First-principles data

reaction of adsorbed HI with adsorbed O to form adsorbed OH and adsorbed I on molybdenum (110); rev-vdW-DF2; I-H distance in the transition state (breaking bond): 1.75 Å; H-O distance in the transition state (forming bond): 1.74 Å; magnitude of the transition state's imaginary frequency (rigid slab): 389 cm-1; net Bader charge on the adsorbate in the transition state: -1.08 e; zero-point correction to the forward barrier: -0.03 eV